DFT results

We ran r2SCAN+rVV10 on a Sb3 Zr5(112̄2) slab (space group P6₃/mcm) and found that its specific surface energy is 1.41 J/m².
When a Ga1 N1 Sc3(2 1 0) slab (space group Pm3̄m) is calculated with r2SCAN+rVV10, the specific surface energy is 2.10 J/m².
When an Ir1 Mo1 Ta2(2 1 1) slab (space group Fm3̄m) is calculated with r²SCAN, the specific surface energy is 2.90 J/m².
When a Li1 Pt3 Sc4(1 1 6) slab (space group I4/mmm) is calculated with r²SCAN, the specific surface energy is 1.40 J/m².
When a B2 Ce1 Ru1(2 1 0) slab (space group Pnma) is calculated with r²SCAN, the specific surface energy is 1.95 J/m².
We ran r2SCAN+rVV10 on the (100) surface of Ag8Cd4Ge3NbTe12Se4 (space group Cm) and found that its specific surface energy is 0.42 J/m².
We ran r²SCAN on the (001) surface of CuZr15O32 (space group P1) (remark: perhaps lowered by a distortion) and found that its specific surface energy is 1.42 J/m².
When an In5 Pd7(2 2 1) slab (space group C2/m) is calculated with r²SCAN, the specific surface energy is 1.01 J/m².
When the (130) surface of BaTbAgTe3 (space group Cmcm) is calculated with r²SCAN, the specific surface energy is 0.38 J/m².
We ran r²SCAN on a La1 O6 Rh1 Te1(101̄2) slab (space group P3̄1c) and found that its specific surface energy is 1.19 J/m².
When a Sn2 Th1(0 1 0) slab (space group Cmcm) is calculated with r²SCAN, the specific surface energy is 1.06 J/m².
We ran r2SCAN+rVV10 on a Cd1 Mg3 S4(1 1 0) slab (space group P4̄3m) and found that its specific surface energy is 0.73 J/m².
We ran r²SCAN on a Si3 Ti4 V1(101̄1) slab (space group P3̄1m) and found that its specific surface energy is 2.39 J/m².
We ran r²SCAN on the (110) surface of LaNbO3(TeO3) (space group P-1) and found that its specific surface energy is 0.68 J/m².
We ran r²SCAN on a Cr1 Si4 V1(0 1 0) slab (space group P2) and found that its specific surface energy is 1.92 J/m².
We ran r2SCAN+rVV10 on a Cs1 Ge1 S5 Ta1(0 1 2) slab (space group P1̄) and found that its specific surface energy is 0.29 J/m².